Computed values

r2SCAN+SOC gives orthorhombic HfTa₅W₆(001) [Immm] (13.7 Å film) a work function of 4.90 eV.
DFT-r2SCAN gives the (001) surface of Nb6Mo5Pt [Immm] (6.8 Å film) an electronic DOS in a window of about ±0.2 eV centered on the Fermi energy of 1.080 states/eV per atom.
DFT-r2SCAN predicts that tetragonal RhPtAl₂ [P4/mmm] has a compression modulus of 213 GPa.
DFT-HSE06 predicts that Te on the Sb site (Te_{Sb}) (site 4 of 6) in trigonal In₅AlSb₆ [P3m1] (1 in 18) has a calculated largest gap near E_F of 0.268 eV and a calculated energy separation between the highest filled and lowest empty states of 0.000 eV.
MACE-MPA-0 (machine-learned potential) predicts that hexagonal Y₃Ag₃Si₂Ge(101̄0) [P6̄2m] (12.1 Å film) has a surface energy per unit area of 1.43 J/m2.
BLYP gives tetragonal Rb₂CoF₄(001) [I4/mmm] (13.7 Å film) (remark: doubtful: it includes the strain energy of another functional's geometry) a surface energy per unit area of 0.11 J/m2.
r2SCAN+D3(BJ) gives orthorhombic YSc₅Rh₃Pd₃ [Imm2] an electronic DOS in a window of about ±0.4 eV centered on the Fermi energy of 0.553 states/eV per atom.
DFT-PBEsol gives hexagonal Cs₃AuO [P6₃/mmc] a calculated band-gap energy of 1.52 eV.
DFT-HSE06 gives a sheet of ZrTiSe2Te2 (remark: doubtful) a work function of 5.15 eV.
DFT-r2SCAN gives trigonal Ni₆AuAg₃InSn [P3m1] an elastic tensor component C33 of 206.9 GPa, an elastic tensor component C44 of 33.74 GPa, a formation energy referenced to the P3m1 phases of Ni₆AuAg₃In₂ and Ni₆AuAg₃Sn₂ of -4.156 meV/atom, a polycrystalline Poisson's ratio ν (Hill average) of 0.343, a longitudinal sound velocity v_l (polycrystalline) of 4.314 km/s and a polycrystalline transverse sound velocity of 2.108 km/s.
DFT-r2SCAN gives cubic B₄AsP₃ [P4̄3m] an E_f of -0.39 eV per atom.
revTPSS predicts that cubic Nb₃Au [Pm3̄n] has an electronic DOS in a window of about ±0.4 eV centered on the Fermi energy of 1.174 states/eV per atom.
DFT-HSE06 predicts that trigonal Hf₃ZrAl₂ [P3̄m1] has an E_f of -0.31 eV per atom.
DFT-r2SCAN predicts that a neutral Li vacancy (next to 3 As, 1 Li and 2 Na) in Cs2NaLi3As2 [Pm] (32-atom cell, from the pure elements) has a formation enthalpy of 1.21 eV.
DFT-r2SCAN gives a neutral Ge-site vacancy (V_{Ge}) in tetragonal YNi₂GeP [I4mm] (25-atom cell, from the pure elements) a formation enthalpy of 2.24 eV.
r2SCAN+SOC predicts that the (111) surface of Ti3Ga [Pm-3m] (13.7 Å film) has a calculated band-gap energy of 0.00 eV.